## CoFe (Cm), +2.4% uniaxial strain along [100], other dimensions held
GGA-PBEsol results
mean distance to the nearest neighbour: 2.418 Å
shortest distance from Fe to its first shell of neighbours: 2.412 Å
longest distance from Fe to its first shell of neighbours: 2.464 Å

## TiVC2 (P4/mmm, #123), keeping the TiNbC2 lattice
GGA-PBE results
mean distance to the nearest neighbour: 2.200 Å
mean distance from the V site to its 6 nearest neighbours: 2.208 Å

## Hf3NbC2N2 (Cm, #8), uniaxial [001] strain of -4.5%, laterally clamped
GGA-PBE results
mean distance to the nearest neighbour: 2.197 Å
shortest distance from Nb to its first shell of neighbours: 2.156 Å
longest distance from Nb to its first shell of neighbours: 2.312 Å

## MgCo6Si6 (P6/mmm), on the lattice of MgCo6Ge6
GGA-PBEsol results
mean distance to the nearest neighbour: 2.406 Å
mean distance from the Si site to its first shell of neighbours: 2.462 Å

## MgSnCS (R3m, #160), keeping the MgSnCSe lattice
GGA-PBEsol results
mean distance to the nearest neighbour: 2.237 Å
mean distance from the S site to its 4 nearest neighbours: 2.708 Å

## Pb3HfZr2S9 (Cmmm, #65), keeping the Pb3HfTi2S9 lattice
r²SCAN results
mean distance to the nearest neighbour: 2.524 Å
mean distance from the Zr site to its 6 nearest neighbours: 2.451 Å

## VWCrN3 (P3m1, #156), keeping the TaWCrN3 lattice
r²SCAN results
mean distance to the nearest neighbour: 2.117 Å
mean distance from the V site to its 6 nearest neighbours: 2.134 Å

## HfNb2CN2 (P-3m1, #164), keeping the TiNb2CN2 lattice
GGA-PBE results
mean distance to the nearest neighbour: 2.176 Å
mean distance from the Hf site to its 6 nearest neighbours: 2.188 Å

## CdSb (Pbca), -3% biaxial strain in the (010) plane, other dimensions held
GGA-PBE results
mean distance to the nearest neighbour: 2.806 Å
shortest distance from Sb to its first shell of neighbours: 2.806 Å
longest distance from Sb to its first shell of neighbours: 3.103 Å

## GaAl3O6 (Cm, #8), (100) plane strained biaxially by +2%, remaining dimensions unchanged
GGA-PBE results
mean distance to the nearest neighbour: 1.833 Å
shortest distance from Ga to its first shell of neighbours: 1.975 Å
longest distance from Ga to its first shell of neighbours: 2.135 Å

## Be2Ir4GaAl (R-3m, #166), (0001) plane strained biaxially by +1.6%, remaining dimensions unchanged
r²SCAN results
mean distance to the nearest neighbour: 2.497 Å
shortest distance from Al to its first shell of neighbours: 2.524 Å
longest distance from Al to its first shell of neighbours: 2.555 Å

## MnZnTe2 (P-4m2, #115), (001) plane strained biaxially by +1.5%, remaining dimensions unchanged
GGA-PBEsol results
mean distance to the nearest neighbour: 2.664 Å
shortest distance from Te to its first shell of neighbours: 2.659 Å
longest distance from Te to its first shell of neighbours: 2.679 Å

## Co2B (dicobalt boride) (I4/mcm, #140), keeping the Mo2B lattice
DFT-LDA results
mean distance to the nearest neighbour: 2.312 Å
mean distance from the Co site to its 15 nearest neighbours: 2.730 Å

## B4N3As (P-6m2, #187), keeping the B4N3P lattice
rev-vdW-DF2 results
mean distance to the nearest neighbour: 1.575 Å
mean distance from the As site to its 3 nearest neighbours: 1.575 Å

## Fe3Ga (Fm-3m, #225), keeping the Fe3Si lattice
GGA-PBEsol results
mean distance to the nearest neighbour: 2.406 Å
mean distance from the Ga site to its 8 nearest neighbours: 2.406 Å

## PbAsSe, nanosheet
r²SCAN results
mean distance to the nearest neighbour: 2.550 Å
height between the outermost atoms: 3.718 Å
lattice constant a: 5.503 Å
lattice constant b: 11.47 Å
mean distance from the Pb site to its 4 nearest neighbours: 2.710 Å

## W2SSe2Te (Cm, #8), shear strain of +1.2% between the [001] and [010] directions
r²SCAN+D3(BJ) results
mean distance to the nearest neighbour: 2.498 Å
shortest distance from S to its first shell of neighbours: 2.409 Å
longest distance from S to its first shell of neighbours: 2.426 Å

## CdI2-type hafnium(IV) selenide, shear strain of +1.5% between the [11-20] and [0001] directions
PBE+D3(BJ) results
mean distance to the nearest neighbour: 2.665 Å
shortest distance from Hf to its first shell of neighbours: 2.665 Å
longest distance from Hf to its first shell of neighbours: 2.667 Å

## Zn4S5F3 (Imm2, #44), keeping the Ni4S5F3 lattice
GGA-PBE results
mean distance to the nearest neighbour: 2.060 Å
mean distance from the Zn site to its first shell of neighbours: 2.185 Å

## In2GaSb3 (Pm, #6), uniaxial [001] strain of +3%, laterally clamped
GGA-PBE results
mean distance to the nearest neighbour: 2.801 Å
shortest distance from In to its first shell of neighbours: 2.843 Å
longest distance from In to its first shell of neighbours: 2.932 Å

## WGe3O8 (C2), on the lattice of WSi3O8
GGA-PBEsol results
mean distance to the nearest neighbour: 1.774 Å
mean distance from the Ge site to its 4 nearest neighbours: 1.770 Å

## Ge2Sb2SeTe4 (Cm, #8), (010) plane strained biaxially by -4.5%, remaining dimensions unchanged
GGA-PBEsol results
mean distance to the nearest neighbour: 2.779 Å
shortest distance from Sb to its first shell of neighbours: 2.703 Å
longest distance from Sb to its first shell of neighbours: 3.056 Å

## TiPdSi2 (Pmc21), +2% biaxial strain in the (010) plane, other dimensions held
GGA-PBE results
mean distance to the nearest neighbour: 2.503 Å
shortest distance from Si to its first shell of neighbours: 2.415 Å
longest distance from Si to its first shell of neighbours: 2.946 Å

## PbSi2C2Sn (P3m1, #156), keeping the GeSi2C2Sn lattice
GGA-PBEsol results
mean distance to the nearest neighbour: 2.073 Å
mean distance from the Pb site to its 4 nearest neighbours: 2.477 Å

## Hf2ZrRuN4 (Pmmm), on the lattice of Hf2TiRuN4
GGA-PBE results
mean distance to the nearest neighbour: 2.187 Å
mean distance from the Zr site to its 6 nearest neighbours: 2.234 Å

## InGa2As3 (P63mc, #186), keeping the InGa2Sb3 lattice
GGA-PBE results
mean distance to the nearest neighbour: 2.717 Å
mean distance from the As site to its 4 nearest neighbours: 2.755 Å

## In3GaSe4 (P3m1, #156), shear strain of +3.6% between the [1-100] and [0001] directions
PBE+D3(BJ) results
mean distance to the nearest neighbour: 2.615 Å
shortest distance from In to its first shell of neighbours: 2.626 Å
longest distance from In to its first shell of neighbours: 2.787 Å

## BaGa2 (P6/mmm, #191), keeping the CaGa2 lattice
GGA-PBEsol results
mean distance to the nearest neighbour: 2.728 Å
mean distance from the Ba site to its 12 nearest neighbours: 3.184 Å

## BeBr2 (Ibam), -3.6% uniaxial strain along [001], other dimensions held
PBE+D3(BJ) results
mean distance to the nearest neighbour: 2.179 Å
shortest distance from Be to its first shell of neighbours: 2.179 Å
longest distance from Be to its first shell of neighbours: 2.179 Å

## OsCu3 (P4/mmm, #123), keeping the FeCu3 lattice
GGA-PBE results
mean distance to the nearest neighbour: 2.518 Å
mean distance from the Os site to its 12 nearest neighbours: 2.606 Å

## ScSb (scandium monoantimonide) (Fm-3m, #225), keeping the ScAs lattice
GGA-PBE results
mean distance to the nearest neighbour: 2.745 Å
mean distance from the Sb site to its 6 nearest neighbours: 2.745 Å

## LiBiO3 (lithium bismuthate) (C2/c, #15), keeping the LiNbO3 lattice
GGA-PBE results
mean distance to the nearest neighbour: 2.008 Å
mean distance from the Bi site to its 6 nearest neighbours: 2.108 Å